VPd$_5$Se (P4/mmm), double counting: fixed, bands: pbesol, kelvin: 600 by PBEsol+DMFT at 600 K with a fixed double counting => magnetic-ion PDOS normalized to the total DOS at the poorer DMFT gap edge (0 when the gap is absent or determined by a wide band) 0.00 %
Ni$_7$Cu (Fm-3m), double counting: fixed, bands: pbesol, kelvin: 600 by PBEsol+DMFT at 600 K with a fixed double counting => magnetic-ion PDOS normalized to the total DOS at the poorer DMFT gap edge (0 when the gap is absent or determined by a wide band) 0.00 %
Fe$_4$CoAl$_5$ (P4/m), double counting: fixed, bands: r2scan, kelvin: 600 by r²SCAN+DMFT at 600 K with a fixed double counting => magnetic-ion PDOS normalized to the total DOS at the poorer DMFT gap edge (0 when the gap is absent or determined by a wide band) 0.00 %
NiGaS$_2$ (I2$_1$2$_1$2$_1$), double counting: fixed, bands: pbesol, kelvin: 600 by PBEsol+DMFT at 600 K with a fixed double counting => magnetic-ion PDOS normalized to the total DOS at the poorer DMFT gap edge (0 when the gap is absent or determined by a wide band) 58 %